DFT results

With MACE-MPA-0 (machine-learned potential), we obtain for Sc3RuIr2Al3 (P-62m) (ε_[0001] = -2.4%, uniaxial) an E(ε) − E(0) of 4.289 meV per atom and an applied uniaxial stress (σ > 0 for tension) of -3.614 GPa.

With DFT (r2SCAN), we obtain for IrCoAl2 (P4/mmm) (+3% biaxial strain in the (001) plane, other dimensions held) (remark: doubtful) an E(ε) − E(0) of 32.73 meV per atom.

With PET-MAD-S 1.6 (machine-learned potential), we obtain for Ca4Bi2O (I4/mmm) (+1.5% uniaxial strain along [100], other dimensions held) an E(ε) − E(0) of 1.617 meV per atom and an applied uniaxial stress (σ > 0 for tension) of 1.311 GPa.

Calculations on Ga4AlSb5 (Cm) (-1.6% biaxial strain in the (11-20) plane) with PET-MAD-S 1.6 (machine-learned potential) yield an E(ε) − E(0) of 4.929 meV per atom and a direction-averaged in-plane stress σ_ip (positive for tension) of -1.732 GPa.

Calculations on SnGe6Se3Te4 (R3m) ((0001) biaxial strain, ε_∥ = +1.5%, ε_⊥ = 0) with r2SCAN+rVV10 yield an E(ε) − E(0) of 4.122 meV per atom and a direction-averaged in-plane stress σ_ip (positive for tension) of 1.749 GPa.

Calculations on InN (P42/mnm) ((001) biaxial strain, ε = -0.5%) with GFN1-xTB (tight binding) yield an E(ε) − E(0) of 0.272 meV per atom and a direction-averaged in-plane stress σ_ip (positive for tension) of -0.494 GPa.

With SevenNet-l3i5 (machine-learned potential), we obtain for YGeTaO6 (P312) (-1% biaxial strain in the (0001) plane) an E(ε) − E(0) of 2.504 meV per atom and a direction-averaged in-plane stress σ_ip (positive for tension) of -3.171 GPa.

Calculations on Lu2Sc6SbAs7 (Imm2) (ε_[010] = -1%, uniaxial) with SG4 yield an E(ε) − E(0) of 1.279 meV per atom and an applied uniaxial stress (σ > 0 for tension) of -2.010 GPa.

Calculations on ZrPdSi (Pnma) ((001) biaxial strain, ε = +4.5%) with PET-MAD-S 1.6 (machine-learned potential) yield an E(ε) − E(0) of 54.22 meV per atom and a direction-averaged in-plane stress σ_ip (positive for tension) of 11.15 GPa.

With PET-OMat-S (machine-learned potential), we obtain for CaNb2S6 (C2/m) (ε_[100] = -2%, uniaxial) an E(ε) − E(0) of 1.583 meV per atom and an applied uniaxial stress (σ > 0 for tension) of -0.939 GPa.

With PET-MAD-S 1.6 (machine-learned potential), we obtain for C14H18Br2At2N2 (P-1) (-0.75% uniaxial strain along [100]) an E(ε) − E(0) of -0.002 meV per atom and an applied uniaxial stress (σ > 0 for tension) of -0.028 GPa.

With PET-OMat-S+D3(BJ) (machine-learned potential), we obtain for rhombohedral Lu6MoO12 (ε_[0001] = -1%, uniaxial) an E(ε) − E(0) of 0.913 meV per atom and an applied uniaxial stress (σ > 0 for tension) of -2.410 GPa.